First-principles data

[GGA-PBEsol] hexagonal Ca3PtAl3Sn2 (space group P-62m, No. 189): elastic constant C33 = 119.9 GPa, elastic constant C44 = 62.18 GPa, Poisson's ratio (Hill average) = 0.235, longitudinal speed of sound in a polycrystal = 4.806 km/s, transverse speed of sound in a polycrystal = 2.828 km/s, elastic Debye temperature = 333.0 K
[HISS] PdW15 (space group R-3m), far pair: density of states within about 0.4 eV of the Fermi level = 0.367 states/eV per atom
[r2SCAN+D4] orthorhombic BaSrCdAs2 (010) surface (space group Cmc2_1, No. 36), 8.7 Å thick film: surface energy = 0.73 J/m2
[SOGGA] wolframite-type NiMoO4 (space group P2/c), Ti substituting for Mo, 1 in 8 (remark: not the ground state): computed gap between filled and empty levels = 0.017 eV